Task: estimate the r2SCAN meta-GGA result for PtMnBiO5 in Pbam, No. 55.
Answer: formation energy per atom -1.33 eV/atom

Task: estimate the r2SCAN meta-GGA result for BiSr3N in Pm-3m, No. 221.
Answer: formation energy per atom -1.07 eV/atom

Task: estimate the HSE06 hybrid DFT result for Be2La2SiO7 in C2/c, No. 15.
Answer: formation energy per atom -3.23 eV/atom

Task: estimate the r2SCAN meta-GGA result for ZnY4S3 in Pm-3m, No. 221.
Answer: formation energy per atom -1.79 eV/atom

Task: estimate the r2SCAN+rVV10 result for GaLiAs4 in F222, No. 22.
Answer: formation energy per atom -0.31 eV/atom

Q: What does r2SCAN meta-GGA give for Bi3Os2ReO11 in Pnnn?
A: The formation energy per atom is -1.33 eV/atom.

Q: What does r2SCAN meta-GGA give for stage-1 KC8?
A: The formation energy per atom is -0.05 eV/atom.
In experiments on KC8 (Fddd), the formation enthalpy is -32.5 kJ/mol (from graphite and excess metal).

Q: What does r2SCAN0 give for ordered Ge0.5Si3.5As3 in C2/m, No. 12?
A: The formation energy per atom is -0.10 eV/atom.

Q: What does r2SCAN meta-GGA give for Pb2Tl2O3 in P21/c, No. 14?
A: The formation energy per atom is -0.94 eV/atom.

Q: What does r2SCAN meta-GGA give for LiC5 in Cmmm?
A: The formation energy per atom is -0.02 eV/atom.

Q: What does r2SCAN meta-GGA give for Sn5InTe4 in I4/mmm, No. 139?
A: The formation energy per atom is -0.16 eV/atom.

Task: estimate the r2SCAN+rVV10 result for ordered CaTe0.5Se0.5 in R-3m, No. 166.
Answer: formation energy per atom -2.11 eV/atom

Task: estimate the r2SCAN+rVV10 result for IrRhSe3 in R32, No. 155.
Answer: formation energy per atom -0.41 eV/atom

Task: estimate the r2SCAN+D4 result for ordered Hf0.5Zr0.5 in R-3m, No. 166.
Answer: formation energy per atom 0.08 eV/atom

Q: What does r2SCAN+rVV10 give for Ra3SnO in Pm-3m?
A: The formation energy per atom is -1.47 eV/atom.

Q: What does r2SCAN meta-GGA give for Y2SnS5 in Imm2?
A: The formation energy per atom is -1.65 eV/atom.

Task: estimate the r2SCAN meta-GGA result for α-Hg2MoO4 in C2/c.
Answer: formation energy per atom -1.38 eV/atom

Task: estimate the r2SCAN+rVV10 result for Ga3Ag in Pm-3m, No. 221.
Answer: formation energy per atom 0.14 eV/atom

Task: estimate the PBE0 result for Ta2KRb3Cs2O8 in R3, No. 146.
Answer: formation energy per atom -2.26 eV/atom

Q: What does r2SCAN meta-GGA give for BiGa2Sb2 in R3m, No. 160?
A: The formation energy per atom is -0.13 eV/atom.

Task: estimate the r2SCAN meta-GGA result for Pb4TlPd3Na in P6/mmm, No. 191.
Answer: formation energy per atom -0.21 eV/atom

Q: What does r2SCAN+U give for MnCs4O4 in I-4, No. 82?
A: The formation energy per atom is -1.57 eV/atom.

Task: estimate the r2SCAN meta-GGA result for CoMgB4 in Pbam, No. 55.
Answer: formation energy per atom -0.24 eV/atom

Task: estimate the r2SCAN+rVV10 result for ThGd2CaAs4 in Cmmm, No. 65.
Answer: formation energy per atom -1.67 eV/atom